First-principles data

| Crystal | Space group | Theory | Largest atomic moment [μB] | Magnetisation [T] | Lead of parallel spins over the best other order [meV per magnetic atom] |
|---|---|---|---|---|---|
| KMnO2 | Pmmn | r2SCAN+rVV10 | 3.20 | 0.00 | -84.6 |
| Ba4Mn2Nb2O11 | I4/mmm | r2SCAN+U | 4.02 | 0.00 | -13 |